MnFeCoNi [I-4m2] was studied in MEAM (force field), where its isotropic shear modulus μ (Hill approximation) equals 66.38 GPa, its aggregate Young's modulus Y (VRH) equals 177.9 GPa, its C11 equals 234.9 GPa, its C12 equals 159.5 GPa, its C13 equals 155.6 GPa and its C33 equals 260.0 GPa. In experiments on MnFeCoNi (Fm-3m), the shear modulus is 77 GPa (polycrystal). Ti5Cr3 [P4/mmm] was studied in GGA-PBEsol, where its electronic DOS in a window of about ±0.2 eV centered on the Fermi energy equals 1.697 states/eV per atom. ScMnNS [P4/mmm] was studied in PET-OMat-S (machine-learned potential), where its lowest ω_opt(Γ) (< 0 if imaginary) equals -191.8 cm-1. Zr3Pt [Cmcm] was studied in HSE (remark: without LO-TO splitting), where its highest Γ-point phonon frequency equals 214 cm-1. Cu6Si [R-3m] was studied in HSEsol, where its electronic DOS in a window of about ±0.2 eV centered on the Fermi energy equals 0.214 states/eV per atom. Within PET-OMat-S (machine-learned potential), CaNiO2 [P4/mmm] is found to have a volume of 11.9 Å^3/atom. BaPdRhGe2 [F222] (P = 0.5 GPa) was studied in DFT-LDA, where its electronic DOS in a window of about ±0.4 eV centered on the Fermi energy equals 0.578 states/eV per atom. Within HSE12s, Mg5RhAg [P4/mmm] (remark: without LO-TO splitting) is found to have a highest Γ-point phonon frequency of 301 cm-1.